Calculated properties

With r²SCAN, we obtain for a Ga atom (bonded to 4 O; 3.14 Å from the defect) at an O vacancy with one H 4.3 Å away (charge +1; as H on metal; the missing O was bonded to 1 In and 2 Ga; the metals nearest to the vacant site are Ga at 1.9 Å, In at 2.0 Å, Ga at 2.3 Å, In at 2.9 Å and Ga at 3.5 Å) in amorphous indium gallium oxide with an atomic In:Ga ratio of 1:2 (remark: such values missed their lab check; a learned potential made the glass; the sign means little, as η is near 1) a ⁷¹Ga quadrupolar coupling constant C_Q of -13.2 MHz and a η (EFG) of 0.95. Calculations on a Ga atom (bonded to 4 O; 3.20 Å from the defect) at interstitial H (charge -1; as a hydroxyl; nearest metals In at 2.7 Å, In at 2.8 Å, In at 2.8 Å, In at 3.0 Å and In at 3.0 Å) in amorphous mixed oxide of indium, gallium and zinc in the atomic proportions 10:1:1 with r²SCAN (remark: such values missed their lab check; a learned potential made the glass; metals trap two of the electrons, and in HSE06 such forms are almost never as stable as charge +1; includes a lasting rearrangement of the glass; the sign means little, as η is near 1) yield a ⁷¹Ga quadrupolar coupling constant C_Q of -14.9 MHz and a η (EFG) of 0.98. With HSE06 on r2SCAN geometries, we obtain for a Ga atom (bonded to 4 O and 1 H; to 4 O without the defect; 2.04 Å from the defect) at interstitial H (charge -1; as H on metal; nearest metals Ga at 1.6 Å, Ga at 2.0 Å, Ga at 2.5 Å, Ga at 3.1 Å and Zn at 3.4 Å) in amorphous gallium zinc oxide with an atomic Ga:Zn ratio of 2:1 (remark: such values missed their lab check; a learned potential made the glass; usually not the lowest form at this charge) a ⁷¹Ga quadrupolar coupling constant C_Q of -17.0 MHz. Calculations on a Ga atom (bonded to 4 O; 3.53 Å from the defect) at interstitial H (charge -1; as H on metal; nearest metals Zn at 1.7 Å, Ga at 1.7 Å, Zn at 2.7 Å, Zn at 3.0 Å and Zn at 3.1 Å) in amorphous Ga-Zn oxide (Ga:Zn = 1:2) with HSE06 on r2SCAN geometries (remark: such values missed their lab check; a learned potential made the glass; usually not the lowest form at this charge) yield a ⁷¹Ga quadrupolar coupling constant C_Q of 5.0 MHz. With r²SCAN, we obtain for a Ga atom (bonded to 5 O; 3.71 Å from the defect) at interstitial H (charge -1; as H on metal; nearest metals Ga at 1.7 Å, In at 1.8 Å, Ga at 2.3 Å, In at 2.8 Å and Ga at 3.6 Å) in amorphous indium gallium oxide with an atomic In:Ga ratio of 1:5 (remark: such values missed their lab check; a learned potential made the glass; usually not the lowest form at this charge) a ⁷¹Ga quadrupolar coupling constant C_Q of 19.7 MHz and a η (EFG) of 0.84. With r2SCAN with semicore states, we obtain for a Ga atom (bonded to 5 O at 1.89 to 2.01 Å) in amorphous mixed oxide of indium, gallium and zinc in the atomic proportions 2:3:1 (quenched, defect-free, sample ID 6) (remark: such values missed their lab check; a learned potential made the glass) a ⁷¹Ga quadrupolar coupling constant C_Q of -6.4 MHz. Calculations on a Ga atom (bonded to 5 O; to 4 O without the defect; 2.34 Å from the defect) at interstitial H (charge +1; as a hydroxyl; nearest metals Ga at 2.3 Å, Ga at 2.4 Å, Ga at 2.7 Å, Ga at 3.0 Å and Ga at 3.0 Å) in amorphous mixed oxide of indium, gallium and zinc in the atomic proportions 1:4:1 with HSE06 on r2SCAN geometries (remark: such values missed their lab check; a learned potential made the glass) yield a ⁷¹Ga quadrupolar coupling constant C_Q of -33.7 MHz. Calculations on a Ga atom (bonded to 5 O at 1.87 to 2.34 Å) in amorphous-phase Ga$_2$O$_3$ (quenched, defect-free, sample ID 5) with LAK on r2SCAN geometries (remark: such values missed their lab check; a learned potential made the glass) yield a ⁷¹Ga quadrupolar coupling constant C_Q of 14.4 MHz.